rhombohedral La₂Ge₂Te (#166) by r2SCAN+rVV10 -> ⟨V_Bader⟩(La) 23.9 Å^3, ⟨V_Bader⟩(Ge) 24.6 Å^3, ⟨V_Bader⟩(Te) 42.4 Å^3
ZrRh4Pt7 (P-1) by r²SCAN -> ⟨V_Bader⟩(Zr) 11.1 Å^3, ⟨V_Bader⟩(Rh) 14.1 Å^3, ⟨V_Bader⟩(Pt) 16.3 Å^3
monoclinic CuY₅Se₄ (#12) by r²SCAN -> ⟨V_Bader⟩(Y) 16.3 Å^3, ⟨V_Bader⟩(Cu) 31.4 Å^3, ⟨V_Bader⟩(Se) 31.8 Å^3
C6H6LiNO4 (P21/c) by r2SCAN+rVV10 -> ⟨V_Bader⟩(Li) 3.0 Å^3, ⟨V_Bader⟩(C) 9.2 Å^3, ⟨V_Bader⟩(O) 17.8 Å^3, ⟨V_Bader⟩(N) 9.6 Å^3, ⟨V_Bader⟩(H) 4.5 Å^3
monoclinic ThRbSe₂Cl (#11) by r2SCAN+rVV10 -> ⟨V_Bader⟩(Rb) 28.4 Å^3, ⟨V_Bader⟩(Th) 22.0 Å^3, ⟨V_Bader⟩(Se) 40.5 Å^3, ⟨V_Bader⟩(Cl) 37.1 Å^3
orthorhombic YbTm₂Se₄ (#62) by r2SCAN+rVV10 -> ⟨V_Bader⟩(Tm) 15.1 Å^3, ⟨V_Bader⟩(Yb) 16.7 Å^3, ⟨V_Bader⟩(Se) 32.3 Å^3
hexagonal InS (#194) by r2SCAN+rVV10 -> ⟨V_Bader⟩(In) 22.7 Å^3, ⟨V_Bader⟩(S) 30.1 Å^3
monoclinic MnRbHP₃O₁₀ (#15) by r2SCAN+U -> ⟨V_Bader⟩(Rb) 28.2 Å^3, ⟨V_Bader⟩(Mn) 7.7 Å^3, ⟨V_Bader⟩(H) 1.1 Å^3, ⟨V_Bader⟩(P) 2.9 Å^3, ⟨V_Bader⟩(O) 16.8 Å^3
olivine FePO₄ (#62) by r2SCAN+U -> ⟨V_Bader⟩(Fe) 7.9 Å^3, ⟨V_Bader⟩(P) 2.7 Å^3, ⟨V_Bader⟩(O) 14.6 Å^3
tetragonal SnAu₂ (#139) by r²SCAN -> ⟨V_Bader⟩(Au) 21.1 Å^3, ⟨V_Bader⟩(Sn) 18.1 Å^3
orthorhombic Ti₃NSe (#63) by r²SCAN -> ⟨V_Bader⟩(Ti) 10.9 Å^3, ⟨V_Bader⟩(N) 11.9 Å^3, ⟨V_Bader⟩(Se) 22.4 Å^3
triclinic C₈H₂₂Al₂F₂N₂O₈P₂ (#2) by r2SCAN+rVV10 -> ⟨V_Bader⟩(F) 18.1 Å^3